crystal & space group & system & method & result \\
\hline
LaCrSbO₆ & Cc & - & r2SCANh & calculated minimum direct energy gap 2.18 eV; volumetric mass density 5.70 g/cm^3; formation energy with respect to competing phases 23 meV/atom \\
C15 ScNi₂(210) slab & - & no spin & r²SCAN & E_surf 2.12 J/m^2 \\